First-principles data

gaseous Ru(OH)3, name: trihydroxoruthenium by ωB97M-V//ωB97X-D3(BJ) -> spin multiplicity of the ground state 2
gaseous WF2⁺, quartet, cation of: tungsten difluoride by ωB97X-D3(BJ) -> ω_harm (mode 1 of 3, numbered by increasing wavenumber) 111 cm-1, ω_harm (mode 2 of 3, numbered by increasing wavenumber) 797 cm-1, ω_harm (mode 3 of 3, numbered by increasing wavenumber) 800 cm-1
ZnInGaO4 (IGZO) [R3m], Y substitutional on Ga (YGa), single-mode relaxation time approximation, ordered lattice, neutral defects, n_def = 1e20 cm⁻³, T = 300 K by HSE06 (partly with r2SCAN force constants) + T-matrix and Boltzmann transport (remark: the same calculation in r2SCAN missed its lab check; the real, disordered material conducts heat much less well) -> frequency up to which the spectral thermal conductivity integrates to 50% of κ_lat 1.7 THz, phonon mean free path at 50% cumulative thermal conductivity 210 nm
P21/c monoclinic phase of Hf0.5Zr0.5O2 with B dopants at 6.25% of cation sites and charge-neutralizing O vacancies at 1.56% of sites, unstressed, disorder represented by a single Hf15Zr15B2O63 quasirandom cell by r2SCAN+rVV10 (remark: not checked against measurements) -> average ion-clamped dielectric constant ε_∞ 4.57